Computed values

Task: estimate the r2SCAN meta-GGA result for PbGd2Se4 [Fd-3m].
Answer: density 6.13 g/cm³ and cohesive energy 4.68 eV/atom

Q: What does DFT (PBE) give for TlAgI2 [I4/mcm]?
A: The density is 6.60 g/cm³, the energy above competing phases is 32 meV/atom and the cohesive energy is 2.24 eV/atom.

Q: What does r2SCAN meta-GGA give for CsBiTa2O7 [Pmm2]?
A: The density is 7.71 g/cm³ and the cohesive energy is 6.12 eV/atom.

Q: What does r2SCAN meta-GGA give for Sr4HgCdPb2 [P4/mmm]?
A: The density is 6.71 g/cm³, the energy above competing phases is 1 meV/atom, the cohesive energy is 2.45 eV/atom and the states at Fermi level is 0.034 per eV per atom.

Q: What does r2SCAN meta-GGA give for Eu2YTaO6 [R-3]?
A: The density is 7.93 g/cm³, the energy above competing phases is 16 meV/atom and the cohesive energy is 6.78 eV/atom.

Q: What does r2SCAN meta-GGA give for KLi2P [Fm-3m]?
A: The density is 1.90 g/cm³, the energy above competing phases is 152 meV/atom and the cohesive energy is 2.36 eV/atom.

Q: What does DFT (PBE) give for K2CrCl4 (potassium tetrachlorochromate(II)) [Pbam]?
A: The density is 2.31 g/cm³, the energy above competing phases is 73 meV/atom and the cohesive energy is 3.20 eV/atom.

Q: What does DFT (PBE) give for BaMgSiSe4 [Ama2]?
A: The density is 4.01 g/cm³, the energy above competing phases is -10 meV/atom and the cohesive energy is 3.84 eV/atom.

Q: What does r2SCAN meta-GGA give for Cs2AgZrF8 [P4/m]?
A: The density is 4.44 g/cm³, the energy above competing phases is 60 meV/atom and the cohesive energy is 4.47 eV/atom.

Task: estimate the r2SCAN+U result for CoF3 (cobalt(III) fluoride) [I41/a].
Answer: density 2.90 g/cm³
In experiments on CoF3 (hexagonal, R-3c), the density is 3.88 g/cm³.

Q: What does r2SCAN meta-GGA give for BaCuSi2O6 (Han purple) [P4/mmm]?
A: The density is 4.13 g/cm³, the energy above competing phases is 23 meV/atom and the cohesive energy is 5.90 eV/atom.

Task: estimate the r2SCAN+rVV10 result for LaTh2PS4 [Pna21].
Answer: density 6.65 g/cm³ and cohesive energy 6.30 eV/atom